{"compound": "CaMg2Sb2", "space_group": "Fdd2", "experimental value": "CaMg2Sb2 (Al2CaSi2 type, P-3m1): density 3.95 g/cm³ (direct density measurement)", "method": "r²SCAN+rVV10", "D_calc [g/cc]": 3.67, "energy above the convex hull of competing phases [meV/atom]": 157, "cohesion energy [eV atom⁻¹]": 3.01}
{"compound": "ScTi2N3", "space_group": "Immm", "method": "r²SCAN", "bulk modulus B0 [GPa]": 266}
{"compound": "BaTe2O4F2·H2O", "space_group": "C2/c", "method": "r²SCAN+rVV10", "dn_avg/dP [10⁻³ per GPa]": 18.77, "maximum stress-optic coefficient [per TPa]": 22.3, "maximum acousto-optic figure of merit M2 for longitudinal waves [10⁻¹⁵ s³/kg]": 26.46, "maximum Brillouin figure of merit n⁷p²/(ρv) [10⁻⁹ m² s/kg]": 271.1}
{"compound": "C10H17", "space_group": "P-1", "system": "(120) surface plane", "method": "r²SCAN+rVV10", "surface energy σ [J/m²]": 0.10}
{"compound": "HfVP", "space_group": "Pnma", "method": "r²SCAN", "formation enthalpy [eV atom⁻¹]": -1.17}
{"compound": "BiAuS2", "space_group": "C2/c", "method": "r²SCAN", "mean atomic volume [Å³ per atom]": 27.9}
{"compound": "HgBe4I10", "space_group": "P1", "system": "temperature: 300", "method": "Boltzmann equation in the hybrid HSE06", "HSE06 lattice thermal conductivity κ_lat at 300 K, averaged over x, y and z [W/m·K]": 0.27, "κL along the lowest-κ direction at 300 K (HSE06, BTE) [W/m·K]": 0.22, "highest-to-lowest directional ratio of lattice thermal conductivity κl at 300 K obtained by solving the BTE with HSE06": 1.54, "mean ratio of phonon linewidth to phonon frequency at 300 K from the Boltzmann equation with HSE06 force constants [%]": 4.50, "relative weight of the Wigner coherence term in κ_lat at 300 K (BTE with the HSE06 hybrid functional) [%]": 23.00}
{"compound": "monazite-type CaSO4", "space_group": "P21/c", "experimental value": "CaSO4 (anhydrite, Cmcm): formation enthalpy -342.4 kcal/mol (298 K)", "method": "r²SCAN+rVV10", "formation enthalpy [eV atom⁻¹]": -2.42}